Simulation summary

Crystal; Space group; Functional; Remark; Result
CaNi₄Sn₂; #140; DFT-r2SCAN; -; "shortest Ni–Ni bond length 2.51 Å; minimum nickel–tin bond distance d_min 2.53 Å; minimum calcium–nickel bond distance d_min 3.03 Å"
Cs₂NbBr₅Cl; #107; DFT-HSE06; -; magnitude of the largest Nb magnetic moment within atomic spheres 0.63 Bohr magnetons
Rh4Zn3Si; I4/mmm; DFT-r2SCAN; -; "Rh 4d orbital occupancy per atom 8.6; Rh 4d-band center vs. EF (occupied states) -2.53 eV; Zn 3d orbital occupancy per atom 10; Zn 3d-band center vs. EF (occupied states) -7.08 eV; Si 3p orbital occupancy per atom 2.8; Si 3p-band center vs. EF (occupied states) -4.66 eV"
Tl₂HgUCl₆; #1; r2SCAN+U; -; "energy above the convex hull 54 meV/atom; density 4.67 g/cm3"
Y₂MgBi; #123; r2SCAN+rVV10; -; "interband ε2 at 0.5 eV 4.9; interband ε2 at 0.75 eV 11; interband ε2 at 1 eV 18; interband ε2 at 1.25 eV 23; interband ε2 at 1.5 eV 27; interband ε2 at 2 eV 21"
VInSn₄; #124; DFT-r2SCAN; -; max. atomic-sphere spin moment ms 1.79 Bohr magnetons
Sc₂Se₃; #167; DFT-r2SCAN; -; "basal-plane hole effective mass 0.66 mₑ; hole effective mass along c 0.28 mₑ"
C30H28B2N2O4; P-1; r2SCAN + spin-orbit coupling; -; r2SCAN Eg w/ SOC 2.58 eV
La₆Fe₁₃Sn; #140; DFT-r2SCAN; -; absolute value of the spin moment μS at the La site (SOC included) 0.30 Bohr magnetons
TlSmS₂; #166; GW (G0W0 from r2SCAN); 4f levels left out; "computed Eg^dir 3.60 eV; quasi-particle pole strength at the valence band top 0.77; quasiparticle residue at the bottom of the conduction band 0.80; computed band gap in the presence of spin-orbit coupling 2.74 eV; computed spin-orbit-corrected direct band-gap energy 3.58 eV"
Ca₂WN₃; #2; DFT-r2SCAN; -; "modulus of rigidity 38.5 GPa; Young's modulus E 101 GPa; Poisson's ratio ν 0.32; density 5.55 g/cm3; incompressibility K 87.9 GPa; A^U 1.6"
Zn₄AsNBr₂; #82; DFT-HSE06; -; computed VBM–CBM gap 2.26 eV
Rh₄AuAl₅; #123; DFT-r2SCAN; -; electronic DOS at the Fermi energy 0.25 per eV per atom
Sc₄Rh₇Ge₆; #229; DFT-r2SCAN; -; electronic DOS at the Fermi energy 0.44 per eV per atom
Hf₃Al; #194; DFT-r2SCAN; -; "reflectivity at 450 nm 51 %; reflectivity at 550 nm 50 %; reflectivity at 633 nm 51 %; reflectivity at 650 nm 53 %"
Rb2K2CdSb2; R-3m; r2SCAN+rVV10; -; "electron effective mass in the ab plane 0.28 mₑ; effective mass of electrons along the crystallographic c axis 0.23 mₑ"